Simulation summary

Q: What does hybrid DFT (HSE06) give for near-interface Ge_In plus H in an a-HfO2/a-In3GaZn2O8 stack (3.3 Å into the amorphous In3GaZn2O8 from interface 1) (remark: one site in one model; this method missed its lab check)?
A: The isotropic Ge-73 hyperfine coupling constant of the atom with the largest spin density, charge state +1 is -621.1 MHz.

Q: What does hybrid DFT (HSE06) give for interstitial H near the SiO2/Si0.75Ge0.25(001) interface, with the Si0.75Ge0.25 strained to Si (6.8 Å into the Si0.75Ge0.25 from interface 2, bonded to 1 Ge + 1 Si at charge +1, bonded to 1 Si at charge -1) (remark: one site in one model; this method missed its lab check)?
A: The isotropic Ge-73 hyperfine coupling constant of the atom with the largest spin density, charge state 0 is -72.1 MHz.

Q: What does hybrid DFT (HSE06) give for Ge_2O≡Ge dangling bond near the Ge(001)/GeO2 interface (0.8 Å into the Ge from interface 1) (remark: one site in one model; this method missed its lab check)?
A: The isotropic Ge-73 hyperfine coupling constant of the atom with the largest spin density, charge state 0 is -313.2 MHz.

Task: estimate the hybrid DFT (HSE06) result for a Si dangling bond (backed by two Si and one Ge) with N in place of the Si near the interface of HfO2/SiO2 on Si0.75Ge0.25(001) strained to Si (0.5 Å into the Si0.75Ge0.25 from interface 1, the upper (001) face of Si0.75Ge0.25 against SiO2) (remark: one site in one model; this method missed its lab check).
Answer: isotropic Ge-73 hyperfine coupling constant of the atom with the largest spin density, charge state -1 -277.7 MHz

Q: What does hybrid DFT (HSE06) give for Ge_2O≡Ge dangling bond near the Ge(001)/Al2O3 interface (0.2 Å into the Ge from interface 2, the lower (001) face of Ge against Al2O3) (remark: one site in one model; this method missed its lab check)?
A: The isotropic Ge-73 hyperfine coupling constant of the atom with the largest spin density, charge state 0 is -442.5 MHz.

Q: What does hybrid DFT (HSE06) give for a regular silicon-silicon bond near the interface of SiO2 on Si0.5Ge0.5(001) biaxially strained to match silicon (1.4 Å into the Si0.5Ge0.5 from interface 1, at a site bonded to 1 Ge + 1 O + 2 Si) (remark: one site in one model; this method missed its lab check)?
A: The isotropic Ge-73 hyperfine coupling constant of the atom with the largest spin density, charge state -1 is -149.3 MHz.

Task: estimate the hybrid DFT (HSE06) result for an unsaturated bond on a Ge atom bonded to three other Ge atoms, close to the interface of HfO2 on Ge(001) (0.6 Å into the Ge from interface 2, the lower (001) face of Ge against HfO2) (remark: one site in one model; this method missed its lab check).
Answer: isotropic Ge-73 hyperfine coupling constant of the atom with the largest spin density, charge state 0 -128.8 MHz